Simulation summary

compound  space group  system  theory  quadrupole coupling eQVzz/h of ⁶⁹Ga [MHz]  net spin on the atom (in its Voronoi cell) [electrons]
wurtzite gallium(III) nitride  P6_3mc  beryllium–iron complex (Be_{i}–Fe_{Ga}), charge +2, spin 5/2, about Cs symmetry, nucleus: Ga with 4 N at 1.94 to 1.96 Å, 3.22 Å from the atom with the most spin, mean of 2 alike  DD-PBE0 on HSE06 geometries  5.27  0.010